PBE0 run on HfO2 (space group Pca21), W on Hf's site finished: metastable ε(-/2-) − Ev = 5.64 eV, metastable ε(2-/3-) − Ev = 5.50 eV